Computed values

crystal & symmetry & functional & result \\
\hline
TaBeSi & P63/mmc & r2SCAN & average volume per atom 12.7 Å3/atom \\
thallium silver iodide (TlAgI$_2$) & No. 140 & HSE06+D3 & net spin moment 0.00 μB per atom \\
RbBr$_2$Cl & No. 99 & r2SCAN+rVV10 & average volume per atom 38.1 Å3/atom \\
CuAuI2 & P21/m & r2SCAN+rVV10 & calculated VBM–CBM gap 0.99 eV \\
cesium bismuth fluoride (CsBiF$_6$) & No. 225 & r2SCAN & bulk modulus B$_0$ 10 GPa \\
strontium thorium telluride (SrThTe$_2$) & No. 194 & HSEsol & average volume per atom 32.4 Å3/atom \\
KAgS & Cmcm & PBE & calculated minimum direct energy gap 2.30 eV \\
intermetallic GdMg$_2$ & No. 191 & PBE & max. atomic moment 7.16 μB; μ_0M_s 0.00 T; Fermi-level spin polarization magnitude 0.0 %; energy of the lowest non-ferromagnetic order relative to the ferromagnetic state -20 meV per magnetic atom \\